According to rev-vdW-DF2, Mo(NH)F6* dissociation to MoF6* + NH* on β-Mo2N(001) (Mo/N termination) has a length of the breaking Mo-N bond in the transition state of 2.23 Å, a modulus of the imaginary harmonic frequency of the transition structure on a rigid slab of 69 cm⁻¹, a Q_ads^TS (Bader, net) of -2.17 e and a ZPVE correction to the forward barrier height of -0.01 eV.